amorphous InGaZnO4 (cooled at 3 K/ps), O atom (bonded to 1 Ga and 2 Zn at 1.79 to 2.02 Å), defect-free, quenched sample 7; HSE06 on r2SCAN geometries (remark: such values missed their lab check; a learned potential made the glass); ¹⁷O quadrupolar coupling constant C_Q: 4.97 MHz
a-In–Ga–Zn–O with cation ratio In:Ga:Zn = 1:1:2, O atom (neighbours Zn at 1.96 Å (which has 3 O), Zn at 2.07 Å (5 O), In at 2.11 Å (5 O), Zn at 2.16 Å (5 O), In at 2.63 Å (6 O); 2.66 Å from the defect) at interstitial H (charge -1; as H on metal; nearest metals Zn at 1.7 Å, Zn at 1.7 Å, Zn at 2.7 Å, In at 2.9 Å and Zn at 3.0 Å); LAK on r2SCAN geometries (remark: such values missed their lab check; a learned potential made the glass; usually not the lowest form at this charge); ¹⁷O quadrupolar coupling constant C_Q: -1.09 MHz; EFG asymmetry parameter η: 0.50
amorphous In-Ga-Zn oxide (In:Ga:Zn = 2:1:1), O atom (bonded to 2 In, 1 Ga and 1 Zn at 1.93 to 2.16 Å) (the higher in coupling of 2 such), defect-free, quenched sample 2; r²SCAN (remark: such values missed their lab check; a learned potential made the glass; the sign means little, as η is near 1); ¹⁷O quadrupolar coupling constant C_Q: -0.89 MHz; EFG asymmetry parameter η: 0.99
gallium zinc oxide (amorphous, 1 Ga per 2 Zn), O atom (bonded to 2 Ga and 1 Zn; 3.29 Å from the defect) at interstitial H (charge -1; as H on metal; nearest metals Zn at 1.7 Å, Zn at 1.7 Å, Zn at 2.6 Å, Ga at 2.6 Å and Zn at 3.4 Å); HSE06 on r2SCAN geometries (remark: such values missed their lab check; a learned potential made the glass; usually not the lowest form at this charge; the sign means little, as η is near 1); ¹⁷O quadrupolar coupling constant C_Q: 5.28 MHz
a-In–Ga–Zn–O with cation ratio In:Ga:Zn = 2:1:3, O atom (of a hydroxyl; neighbours Zn at 2.00 Å (which has 4 O), In at 2.14 Å (5 O), In at 2.15 Å (5 O); H at 0.980 Å; 0.98 Å from the defect) at an O vacancy holding two H (charge +2; as one H on metal and a hydroxyl; the missing O was bonded to 1 In and 3 Zn; nearest metals Zn at 1.7 Å, Zn at 2.2 Å, Zn at 2.2 Å, In at 2.5 Å and Zn at 3.0 Å); r²SCAN (remark: such values missed their lab check; a learned potential made the glass); ¹⁷O quadrupolar coupling constant C_Q: -5.53 MHz; EFG asymmetry parameter η: 0.11
a-In–Ga–Zn–O with cation ratio In:Ga:Zn = 4:2:3, O atom (bonded to 1 In, 1 Ga and 1 Zn at 1.86 to 2.16 Å), quenched sample no. 3, free of defects; HSE06 on r2SCAN geometries (remark: such values missed their lab check; a learned potential made the glass); ¹⁷O quadrupolar coupling constant C_Q: 4.93 MHz
a-In–Ga–Zn–O with cation ratio In:Ga:Zn = 10:1:1, O atom (bonded to 3 In at 2.08 to 2.17 Å) (the lower in coupling of 2 such), quenched sample no. 4, free of defects; r2SCAN with semicore states (remark: such values missed their lab check; a learned potential made the glass); ¹⁷O quadrupolar coupling constant C_Q: 4.31 MHz
In2O3 with an amorphous structure, O atom (bonded to 3 In; 2.63 Å from the defect) at an O vacancy (charge +2; the missing O was bonded to 4 In; nearest metals In at 2.2 Å, In at 2.3 Å, In at 2.3 Å, In at 2.7 Å and In at 3.6 Å); HSE06 on r2SCAN geometries (remark: such values missed their lab check; a learned potential made the glass; includes a lasting rearrangement of the glass); ¹⁷O quadrupolar coupling constant C_Q: 5.53 MHz